Computed values

1. the reaction Ir(CH2CHCH2)3* → Ir(CH2CHCH2)2* + CH2CHCH2* on Ir(111) precovered with 1.9 CH2CHCH2 per nm², 1.61 nm² cell: harmonic transition-state theory on rev-vdW-DF2 (remark: this method missed its lab check on clean surfaces' barriers; any barrier to entering the layer is left out; may be too fast, as any rise to the separated fragments isn't counted) decadic logarithm of the reactive sticking coefficient at 300 °C in the absence of blocking by the layer -1.2
2. the reaction Cu(iPr-amd)* → Cu* + iPr-amd* on Al-terminated θ-CuAl2(001) precovered with 5.5 C2H5 per nm², 1.83 nm² cell, iPr-amd: N,N'-diisopropylacetamidinate: harmonic transition-state theory on RPBE//rev-vdW-DF2 (remark: the surface itself rearranges; the layer rearranges into a higher form than its reference, and a lower one may exist; may be too fast, as any rise to the separated fragments isn't counted) decadic logarithm of the reactive sticking coefficient at 300 °C in the absence of blocking by the layer -27.2
3. the reaction Rh(acac)(cod)* → Rh(cyclo[CH2CH2CHCHCH2CHCHCH])(acac)* + H* on Rh(211) precovered with 7.3 CO per nm², 1.78 nm² cell, acac: acetylacetonate, cod: 1,5-cyclooctadiene: harmonic transition-state theory on RPBE//rev-vdW-DF2 (remark: any barrier to entering the layer is left out; may be too fast, as any rise to the separated fragments isn't counted) decadic logarithm of the reactive sticking coefficient at 300 °C in the absence of blocking by the layer -44.4
4. reaction CH$_{3}$CH$_{2}$OH* → CH$_{2}$CH$_{2}$OH* + H* on Mo(110) with 1.1 toluene per nm² preadsorbed, 1.75 nm² cell: harmonic transition-state theory on optB88-vdW//rev-vdW-DF2 (remark: the same calculation in rev-vdW-DF2 missed its lab check on clean surfaces' barriers; any barrier to entering the layer is left out) decadic logarithm of the reactive sticking coefficient at 300 °C in the absence of blocking by the layer -2.8
5. surface reaction CH$_{3}$CH$_{2}$I_ads → CH$_{2}$CH$_{2}$I_ads + H_ads on Ru(0001) with 2.0 × 10¹⁴ cm⁻² of preadsorbed CH$_{2}$CHCHCH$_{2}$, 1.02 nm² cell: harmonic transition-state theory on optB88-vdW//rev-vdW-DF2 (remark: the same calculation in rev-vdW-DF2 missed its lab check on clean surfaces' barriers; any barrier to entering the layer is left out; the saddle is mainly another motion than the bond's breaking; further bonds break past the saddle) decadic logarithm of the reactive sticking coefficient at 300 °C in the absence of blocking by the layer 0.0
6. reaction SiH3N(CH3)2* → SiH2N(CH3)2* + H* on Si-terminated C54-TiSi2(111) precovered with 3.9 (Cp) per nm², 1.82 nm² cell: harmonic transition-state theory on RPBE//rev-vdW-DF2 (remark: the layer has a lower arrangement that the search missed; getting through the layer probably has a higher barrier; may be too fast, as any rise to the separated fragments isn't counted) decadic logarithm of the reactive sticking coefficient at 300 °C in the absence of blocking by the layer -22.3
7. reaction Co(tmeda)Cl2* → Co(CH3N(CH2)CH2CH2N(CH3)CH3)Cl2* + H* on Si-terminated CoSi2(111) precovered with 2.7 N(CH3)2 per nm², 1.49 nm² cell, tmeda: tetramethylethylenediamine: harmonic transition-state theory on r²SCAN+rVV10//rev-vdW-DF2 (remark: the same calculation in rev-vdW-DF2 missed its lab check on clean surfaces' barriers; may be too fast, as any rise to the separated fragments isn't counted; further bonds break past the saddle) decadic logarithm of the reactive sticking coefficient at 300 °C in the absence of blocking by the layer -9.2
8. the reaction SiH3N(CH3)2* → SiH2N(CH3)2* + H* on Si-terminated TaSi2(10-12) precovered with 6.5 I per nm², 1.53 nm² cell: harmonic transition-state theory on RPBE//rev-vdW-DF2 (remark: the surface itself rearranges; the search may have missed a lower arrangement of the layer; may be too fast, as any rise to the separated fragments isn't counted) decadic logarithm of the reactive sticking coefficient at 300 °C in the absence of blocking by the layer -36.1
9. W(CH$_{3}$)$_{6}$* → W(CH$_{3}$)$_{5}$* + CH$_{3}$* on silicon-terminated tetragonal WSi$_{2}$(112) with 4.8 preadsorbed I/nm², 1.24 nm² cell: harmonic transition-state theory on RPBE//rev-vdW-DF2 (remark: the barrier may be too high, as the path starts above the reactants' lowest state; the surface itself rearranges; the layer rearranges into a higher form than its reference, and a lower one may exist; the path may rise further; only an estimate, as no saddle converged; may be too fast, as any rise to the separated fragments isn't counted) decadic logarithm of the reactive sticking coefficient at 300 °C in the absence of blocking by the layer -24.0
10. reaction AlCl₃* → AlCl₂* + Cl* on Al/Ni-terminated NiAl(110) with 2.4 dmap (1-dimethylamino-2-propoxide) per nm² preadsorbed, 1.64 nm² cell, dmap: 1-dimethylamino-2-propoxide: harmonic transition-state theory on RPBE//rev-vdW-DF2 (remark: the layer has a lower arrangement that the search missed; the saddle has no imaginary mode on a rigid slab; the layer rearranges into a higher form than its reference, and a lower one may exist; any barrier to entering the layer is left out; may be too fast, as any rise to the separated fragments isn't counted) decadic logarithm of the reactive sticking coefficient at 300 °C in the absence of blocking by the layer 0.0
11. Si$_{3}$H$_{8}$* → SiH$_{3}$SiHSiH$_{3}$* + H*, Ni/Si-terminated NiSi(111), 1.9 acac nm⁻² precoverage, 1.54 nm² cell, acac: acetylacetonate: harmonic transition-state theory on optB88-vdW//rev-vdW-DF2 (remark: the same calculation in rev-vdW-DF2 missed its lab check on clean surfaces' barriers; any barrier to entering the layer is left out) decadic logarithm of the reactive sticking coefficient at 300 °C in the absence of blocking by the layer -0.1
12. reaction AlH3(N(CH3)3)* → AlH2(N(CH3)3)* + H* on Al/Rh-terminated RhAl(110) precovered with 11.9 F per nm², 1.01 nm² cell: harmonic transition-state theory on rev-vdW-DF2 (remark: this method missed its lab check on clean surfaces' barriers; the layer has a lower arrangement that the search missed; the saddle has no imaginary mode on a rigid slab; the surface itself rearranges; counts from the reactant's rearranged layer; may include a further rebuilding of the surface; any barrier to entering the layer is left out; the saddle is mainly another motion than the bond's breaking; may be too fast, as any rise to the separated fragments isn't counted) decadic logarithm of the reactive sticking coefficient at 300 °C in the absence of blocking by the layer 0.0
13. loss of CH$_{3}$ from adsorbed Nb(CH$_{3}$)$_{3}$Cl$_{2}$, giving Nb(CH$_{3}$)$_{2}$Cl$_{2}$* and CH$_{3}$*, on Si-terminated NbSi$_{2}$(10$\bar{1}$2) already carrying 6.5 CH$_{3}$ per nm², 1.53 nm² cell: harmonic transition-state theory on r²SCAN+rVV10//rev-vdW-DF2 (remark: the same calculation in rev-vdW-DF2 missed its lab check on clean surfaces' barriers; the barrier may be far too high, as the path may not begin at the reactant's lowest pose; the saddle has no imaginary mode on a rigid slab; the surface itself rearranges; the layer rearranges into a higher form than its reference, and a lower one may exist; may include a further rebuilding of the surface; may be too fast, as any rise to the separated fragments isn't counted) decadic logarithm of the reactive sticking coefficient at 300 °C in the absence of blocking by the layer -19.4
14. the reaction MoO2Cl2* → MoO2Cl* + Cl* on Si-terminated Mo3Si(110) precovered with 5.9 I per nm², 1.35 nm² cell: harmonic transition-state theory on RPBE//rev-vdW-DF2 (remark: the barrier may be far too high, as the path may not begin at the reactant's lowest pose; the layer rearranges into a higher form than its reference, and a lower one may exist; may be too fast, as any rise to the separated fragments isn't counted) decadic logarithm of the reactive sticking coefficient at 300 °C in the absence of blocking by the layer -31.9